Calculations on the band of the antisymmetric C-H stretch of CH3 bonded to O (2 modes per cell) at the reacting site after the step O-H* + Hf(MeCp)2Me(OMe) → O-Hf(MeCp)Me(OMe)* + MeCpH on α-cristobalite SiO2(101) with 4.9 single silanols per nm² (1.6 nm² cell) with r2SCAN+rVV10 (remark: the product may have lower forms) yield a d_avg of the bonds involved in the stretching mode of 1.095 angstrom and a longitudinal interatomic force constant (Cartesian IFC) of the bond of 29.3 eV/Å².